First-principles data

We ran r²SCAN on trigonal ZnIrF6 (No. 163) and found that its dNN(Ir–F) is 1.95 Å and its dNN(Zn–F) is 2.02 Å.
We ran r²SCAN on monoclinic Sc2Pd2Ga3Ge (No. 8) and found that its dNN(Ga–Ge) is 2.53 Å, its dNN(Pd–Ga) is 2.54 Å, its dNN(Pd–Ge) is 2.55 Å and its dNN(Sc–Pd) is 2.81 Å.
We ran r²SCAN on orthorhombic CrPd3Au4 (No. 71) and found that its dNN(Pd–Au) is 2.77 Å, its dNN(Cr–Pd) is 2.79 Å and its shortest Au–Au distance is 2.82 Å.
When orthorhombic La5AuSn2 (No. 55) is calculated with r²SCAN, the dNN(La–Au) is 3.02 Å and the dNN(La–Sn) is 3.35 Å.
We ran r²SCAN+rVV10 on tetragonal Cs2K2OCl2 (No. 139) and found that its dNN(K–O) is 2.56 Å, its dNN(Cs–O) is 2.73 Å and its dNN(K–Cl) is 3.36 Å.
When triclinic Li4Ge3SiO10 (No. 1) is calculated with r²SCAN, the dNN(Si–O) is 1.58 Å, the dNN(Ge–O) is 1.70 Å and the dNN(Li–O) is 1.91 Å.
We ran r²SCAN+rVV10 on RbBaInBr6 (P-31c) and found that its dNN(In–Br) is 2.69 Å, its dNN(Ba–Br) is 3.22 Å and its dNN(Rb–Br) is 3.37 Å.
When monoclinic CsIn(HPO4)2 (No. 14) is calculated with r²SCAN, the dNN(H–O) is 0.98 Å, the dNN(P–O) is 1.51 Å, the dNN(In–O) is 2.13 Å and the dNN(Cs–O) is 3.07 Å.
We ran r²SCAN+rVV10 on monoclinic Sr2ZnBr6 (No. 14) and found that its dNN(Zn–Br) is 2.53 Å and its dNN(Sr–Br) is 3.06 Å.
When orthorhombic SmCoGa2 (No. 65) is calculated with r²SCAN, the dNN(Co–Ga) is 2.40 Å and the dNN(Sm–Ga) is 3.11 Å.
When orthorhombic La2PdCu (No. 38) is calculated with r²SCAN, the dNN(Pd–Cu) is 2.85 Å, the dNN(La–Pd) is 3.05 Å and the dNN(La–Cu) is 3.06 Å.
We ran r²SCAN on La2Pd6As (C2/m) and found that its dNN(Pd–As) is 2.50 Å and its dNN(La–Pd) is 2.97 Å.
When monoclinic Cs3ScNp2Te6 (No. 12) is calculated with r²SCAN+rVV10, the dNN(Sc–Te) is 2.99 Å, the dNN(Np–Te) is 3.17 Å and the dNN(Cs–Te) is 3.74 Å.
When orthorhombic LaCuSi (No. 71) is calculated with r²SCAN, the dNN(Cu–Si) is 2.40 Å and the dNN(La–Cu) is 3.18 Å.
We ran r²SCAN on tetragonal Gd5AgS8 (No. 82) and found that its dNN(Gd–S) is 2.75 Å and its dNN(Ag–S) is 2.78 Å.
When monoclinic Y4NiAl (No. 11) is calculated with r²SCAN, the dNN(Y–Ni) is 2.60 Å and the dNN(Y–Al) is 3.03 Å.
We ran r²SCAN on orthorhombic MoMn2B4 (No. 71) and found that its shortest B–B distance is 1.78 Å, its dNN(Mn–B) is 2.14 Å and its dNN(Mo–B) is 2.34 Å.
We ran r²SCAN on Tb3Co4Sn13 (Pm-3n) and found that its dNN(Co–Sn) is 2.58 Å, its shortest Sn–Sn distance is 3.00 Å and its dNN(Tb–Sn) is 3.29 Å.
We ran r²SCAN on monoclinic BaCa(HPO4)2 (No. 14) and found that its dNN(H–O) is 1.02 Å, its dNN(P–O) is 1.52 Å, its dNN(Ca–O) is 2.35 Å and its dNN(Ba–O) is 2.68 Å.
When orthorhombic SrYPd2In4 (No. 38) is calculated with r²SCAN, the dNN(Pd–In) is 2.76 Å, the dNN(Sr–Pd) is 3.00 Å and the dNN(Y–Pd) is 3.00 Å.
We ran r²SCAN on cubic perovskite BaPaO3 and found that its dNN(Pa–O) is 2.25 Å and its dNN(Ba–O) is 3.17 Å.
When trigonal MgCd2O3 (No. 164) is calculated with r²SCAN, the dNN(Mg–O) is 2.17 Å and the dNN(Cd–O) is 2.32 Å.
When tetragonal FrZn4P3 (No. 123) is calculated with r²SCAN, the dNN(Zn–P) is 2.40 Å and the dNN(Fr–P) is 3.78 Å.
We ran r²SCAN on orthorhombic Ca6Pt2Ag (No. 71) and found that its dNN(Ca–Pt) is 2.86 Å, its dNN(Pt–Ag) is 2.97 Å and its dNN(Ca–Ag) is 3.25 Å.